pristine Mo(110), ordered monolayer of the amine C6H7N (R-NH2 → RNH2*, R = phenyl), coverage 4.09 molecules nm⁻², 2 per surface cell; rev-vdW-DF2 (remark: this kind of calculation missed its lab check); monolayer thickness (top atom of the uncoated surface to top atom of the molecules, excluding H) 5.1 angstrom
the reaction AlH3Cl* + NiCl* → AlH2Cl* + NiHCl* on Al/Ni-terminated NiAl(110); harmonic transition-state theory on rev-vdW-DF2 (remark: this method missed its lab check on barriers); log10 of the site-normalized forward rate constant in s⁻¹ at unit coverages, 200 °C 9.8; log10 of the site-normalized forward rate constant in s⁻¹ at unit coverages, 300 °C 10.4; log10 of the site-normalized forward rate constant in s⁻¹ at unit coverages, 400 °C 10.8; log₁₀(k_−1/s⁻¹), reverse step, per site with θ = 1 for each reacting adsorbate, T = 300 °C 8.7